1. Sc$_4$AsSb$_2$Bi (P2/m, no. 10), neutral Bi$_\text{As}$ defect, 32-atom cell, from the pure elements: r²SCAN+SOC (remark: doubtful: it includes the strain energy of another functional's geometry) formation energy E$_f$ 1.4 eV
2. InGa3Al2As6 (P1), neutral As interstitial, 24-atom cell, from the pure elements: PET-OMat-S (machine-learned potential) formation energy E$_f$ 2.9 eV
3. Mo2Se3Te (R3m), neutral Mo-on-Te antisite, 24-atom cell, from the pure elements: MACE-MPA-0 (machine-learned potential) (remark: doubtful: it includes the strain energy of another functional's geometry) formation energy E$_f$ 3.0 eV
4. NbW3S3Se5 (Pm), neutral Se vacancy (site 4 of 5), 24-atom cell, from the pure elements: vdW-DF2 (remark: doubtful: it includes the strain energy of another functional's geometry) formation energy E$_f$ 1.4 eV
5. Ti$_2$CoNi$_2$Si$_{10}$ (R-3m, no. 166), neutral V$_\text{Si}$ defect (next to 3 Ni, 6 Si and 1 Ti), 45-atom cell, from the pure elements: r2SCAN formation energy E$_f$ 1.8 eV
6. Cu6InGa (P-6m2), neutral Cu vacancy (site 1 of 2), 24-atom cell, from the pure elements: BEEF-vdW (remark: doubtful: it includes the strain energy of another functional's geometry) formation energy E$_f$ 0.4 eV
7. Ta2NbNi3Al6 (Cm), neutral Al vacancy (site 4 of 6), 36-atom cell, from the pure elements: r2SCAN formation energy E$_f$ 2.7 eV
8. MgCd$_3$Zn$_2$O$_6$ (R3, no. 146), neutral V$_\text{O}$ defect (site 4 of 4), 24-atom cell, from the pure elements: HSE06 (remark: doubtful: it includes the strain energy of another functional's geometry) formation energy E$_f$ 2.6 eV
9. ZrTi$_2$VN$_4$ (F222, no. 22), neutral Vac$_\text{Ti}$ defect (site 2 of 2), 32-atom cell, from the pure elements: PBEsol formation energy E$_f$ 3.2 eV
10. WMo$_3$Se$_6$Te$_2$ (Imm2, no. 44), neutral W$_\text{Se}$ defect (site 1 of 3), 24-atom cell, from the pure elements: HSE06 (remark: doubtful: it includes the strain energy of another functional's geometry) formation energy E$_f$ 6.1 eV
11. ZrSnS$_4$, neutral V$_\text{Zr}$ defect in a sheet, 36-atom cell, from the pure elements: r²SCAN+D3(BJ)-ATM formation energy E$_f$ 7.4 eV
12. MgSc$_3$Au$_2$ (Pmc2$_1$, no. 26), neutral V$_\text{Au}$ defect (next to 4 Mg and 5 Sc), 24-atom cell, from the pure elements: PBEsol formation energy E$_f$ 2.6 eV
13. MgSnO$_2$ (Aem2, no. 39), neutral Cu$_\text{i}$ defect, 32-atom cell, from the pure elements: HSE06+D3(BJ) (remark: doubtful: it includes the strain energy of another functional's geometry) formation energy E$_f$ 1.7 eV
14. InGaSe$_3$ (Cc, no. 9), neutral Ga$_\text{In}$ defect, 30-atom cell, from the pure elements: PET-OMat-S (machine-learned potential) formation energy E$_f$ -0.1 eV
15. Sc$_4$PdZnAl$_2$ (R-3m, no. 166), neutral V$_\text{Al}$ defect, 32-atom cell, from the pure elements: r2SCAN formation energy E$_f$ 1.5 eV
16. Zr$_3$Mo$_3$N$_4$ (R32, no. 155), neutral V$_\text{N}$ defect (site 2 of 2), 40-atom cell, from the pure elements: PBEsol formation energy E$_f$ 2.9 eV
17. Fe7Co (Pmmm), neutral Fe vacancy (site 4 of 5), 32-atom cell, Co-rich: PBEsol formation energy E$_f$ 2.4 eV
18. Cs$_4$TeHI (I4mm, no. 107), neutral V$_\text{Cs}$ defect (next to 1 H), 35-atom cell, from the pure elements: r²SCAN+D3(BJ)-ATM (remark: doubtful: it includes the strain energy of another functional's geometry) formation energy E$_f$ 2.8 eV
19. In$_6$AlSb$_7$ (Imm2, no. 44), neutral Al$_\text{Sb}$ defect (site 4 of 4), 28-atom cell, from the pure elements: TM (remark: doubtful: it includes the strain energy of another functional's geometry) formation energy E$_f$ 2.2 eV
20. SrMg$_2$Au$_4$Al (R-3m, no. 166), neutral Al$_\text{Au}$ defect (13-fold site), 32-atom cell, from the pure elements: HSE06 (remark: doubtful: it includes the strain energy of another functional's geometry) formation energy E$_f$ 0.9 eV
21. Y$_2$IrNi (P4/mmm, no. 123), neutral Ir$_\text{Ni}$ defect, 32-atom cell, from the pure elements: PBEsol formation energy E$_f$ -0.7 eV
22. TiMoSe$_3$Te (P3m1, no. 156), neutral Te$_\text{Se}$ defect (site 3 of 3), 24-atom cell, from the pure elements: r2SCAN (remark: doubtful: it includes the strain energy of another functional's geometry) formation energy E$_f$ 0.9 eV
23. ReTa₂S₅Se (Cm), neutral S_{Se}, 36-atom supercell, elemental reference states: MACE-MPA-0 (machine-learned potential) (remark: doubtful: it includes the strain energy of another functional's geometry) formation energy E$_f$ -0.4 eV
24. SrCa$_2$WN$_4$ (Pmn2$_1$, no. 31), neutral V$_\text{N}$ defect (site 1 of 3), 32-atom cell, from the pure elements: r2SCAN formation energy E$_f$ 3.7 eV